Calculated properties

- InGa3BAs5 (R3m), at 8 GPa: SCAN electronic density of states near the Fermi level (within about 0.2 eV) 0.025 states/eV per atom
- CdPbSeTe (P4/nmm), external pressure of 2 GPa: MS-B86bl refractive index at 193 nm 1.263, Im(ñ) at 193 nm 1.750
- YIr2In (P63/mmc): DFT-PBEsol electronic density of states near the Fermi level (within about 0.2 eV) 1.187 states/eV per atom
- hafnium palladium antimonide (Hf2PdSb3) (P-4m2): HSE12s electronic density of states near the Fermi level (within about 0.2 eV) 0.341 states/eV per atom